Computed values

Compound  Symmetry  System  Method  Result
AgCr(SeO3)2  R-3  -  r2SCAN meta-GGA  modulus of rigidity 32 GPa; E 85 GPa
Cu5NiGa2S8  I-4m2  wavelength: 555, thickness: 200  r2SCAN meta-GGA  redness (a*) 18; b* 1; chroma 18; planar-surface α_s 58 %; visible light transmission (VLT) at 200 nm film thickness 8 %
Hf3Ru3As2Te  P-62m  -  r²SCAN+rVV10  crystal density 12.27 g cm⁻³; formation energy ΔE_cp relative to the most competing phases 128 meV atom⁻¹; cohesive energy per atom 6.14 eV/atom; D(E_F) 0.31 per eV per atom
Sr3RuO5  P4/mbm  -  r2SCAN meta-GGA  bulk modulus B_0 126 GPa
Na2ZnF4  Pbam  (010) surface plane  r2SCAN meta-GGA  E_surf 0.63 J/m^2
γ-Bi2MoO6  -  (110) surface plane  r2SCAN meta-GGA  E_surf 0.57 J/m^2
LuScPtB3C3Bi  R3  -  HSE06 hybrid DFT  calculated direct gap E_g^dir 0.50 eV
Li4CoH5  I4/m  -  r2SCAN meta-GGA  crystal density 2.06 g cm⁻³; cohesive energy per atom 2.65 eV/atom
ordered Sr0.5Ca0.5In2SbAs  P21/m  (110) surface plane  r²SCAN+rVV10  E_surf 0.69 J/m^2
SrLa7Ni4Se8S8  Cm  -  r2SCAN meta-GGA  largest local moment 1.02 μB; saturation magnetisation μ_0M_s 0.00 T; abs(P(E_F)) 7 %; min(E_non-FM) − E_FM -64 meV per magnetic atom
LiCdAl3Sb4  P-42m  -  Meep, on r²SCAN+rVV10 with the gap of HSE06  WGP ER (λ = 365 nm) 38.9 dB; 365 nm transmittance as a wire-grid polarizer 49 %
Ga16W2O24Se3S  Pm  -  HSE06+D3  calculated band gap 2.17 eV